triclinic Au1 I6 Na1 [P-1, triclinic] / r2SCAN+rVV10 / average QTAIM charge of Na: 0.87 e / average QTAIM charge of Au: 0.12 e / average QTAIM charge of I: -0.16 e
triclinic C5H9NO6S [P-1, triclinic] / r2SCAN+rVV10 / average QTAIM charge of C: 1.09 e / average QTAIM charge of H: 0.35 e / average QTAIM charge of O: -1.25 e / average QTAIM charge of N: -1.16 e / average QTAIM charge of S: 0.04 e